(1̄11)-oriented monoclinic ZrO₂ after surface hydroxylation (4.5 × 10¹⁴ OH/cm² in bridging sites), O atom (bonded to C, and to Zr of the surface) of intact adsorbed dicobalt hexacarbonyl tert-butylacetylene, at a coverage of 0.75/nm² by r2SCAN on r2SCAN+rVV10 geometries (remark: at best metastable, as a reacted form is lower) -> Bader charge of O (ground state) -1.19 e
monoclinic HfO₂ (P2₁/c, monoclinic), hafnium-site niobium paired with the oxygen self-interstitial, net charge -1 e by r2SCAN meta-GGA -> Bader charge of O (mean over 2 atoms 4.1 Å from the defect's centre, the lower in value of 2 sorts there) -1.35 e, Bader charge of O (one atom 4.1 Å from the defect's centre, the higher in value of 2 sorts there) -1.26 e, Bader charge of O (one atom 5.0 Å from the defect's centre) -1.36 e